Simulation summary

β-Si3N4, platinum interstitial defect (Pt_{i}), charge -1, spin 1/2, about C3h symmetry, nucleus: N with 3 Si at 1.73 to 1.74 Å, 5.99 Å from the atom with the most spin, mean of 6 alike by hybrid DFT (HSE06) (remark: this charge is never the stable one) → ¹⁴N principal hyperfine coupling constant (smallest in magnitude) 0.68 MHz, principal component of A(¹⁴N) with the second-largest magnitude 0.69 MHz, principal ¹⁴N hyperfine coupling constant of largest magnitude 0.93 MHz, core-polarization contribution to the ¹⁴N isotropic hyperfine coupling constant -0.05 MHz
α-GaN, substitutional cobalt on the gallium site (CoGa), charge 0, spin 2, about Cs symmetry, nucleus: N with 1 Co at 1.94 Å and 3 Ga at 1.94 to 1.96 Å, 1.94 Å from the atom with the most spin by hybrid DFT (HSE06) → ¹⁴N principal hyperfine coupling constant (smallest in magnitude) 4.99 MHz, principal component of A(¹⁴N) with the second-largest magnitude 5.52 MHz, principal ¹⁴N hyperfine coupling constant of largest magnitude 10.0 MHz, core-polarization contribution to the ¹⁴N isotropic hyperfine coupling constant -2.40 MHz